Simulation summary

rev-vdW-DF2 predicts that the surface reaction SiCl3N(CH3)2* → N(CH3)2* + SiCl3* on the Si termination of HfSi(210) indexed with b < c < a (remark: not checked against measurements) has a surface reaction energy ΔE, each adsorbate in its own cell of -1.27 eV.

r2SCAN+rVV10 gives the etch step *GaF3 + *O + HF(g) + H2O(g) → *GaF3-F + *O-H + H2O(g) (HF splitting its H-F bond over GaF3 and O, with H2O as the proton's relay) on fluorinated β-Ga2O3(010) slab with a terminal F density of 2.9 nm⁻² and a bridging F density of 8.7 nm⁻² (1.37 nm² cell) (remark: the saddle covers only a later part of the step; the surface is metastable, as it has a lower form; so low a frequency is only rough) a lower limit for the imaginary reaction-coordinate frequency of the activated complex of 196 cm-1.

RPBE//r2SCAN+rVV10 gives the reaction HCl(g) → HCl(surface, split or whole) on 4H-SiC(000-1), with one H on each top C atom, after adsorbing 6.1 HCl per nm² (0.98 nm² cell) (remark: r2SCAN+rVV10 missed its lab check on metals; a rebuilt layer, which a real surface needn't reach; on the hexagonally stacked one of this polytype's two terraces) a ΔEr averaged over coverage from 0 to this value of -0.11 eV and a mean ΔE_rxn from 4.1 nm⁻² up to this coverage of 0.08 eV.

r2SCAN predicts that polar orthorhombic (Pca21) ZrO2 with Sn on 6.25% of the cation sites ((111) film at +2% biaxial strain, one quasi-random Zr30Sn2O64 cell, lowest unconstrained path found for polarization reversal in 32 formula units) (remark: not checked against measurements; the saddle is unconfirmed) has a ferroelectric switching energy barrier of 16.6 meV per formula unit.